Calculated properties

Q: What does PBEsol give for GaTa4C2 (Cmcm, orthorhombic)?
A: The density is 14.36 g/cm³, the energy above competing phases is 64 meV/atom and the states at Fermi level is 0.38 per eV per atom.

Task: estimate the HSEsol result for In4Zn7Ag4NaTe16 (I-4, tetragonal).
Answer: density 5.75 g/cm³ and energy above competing phases 48 meV/atom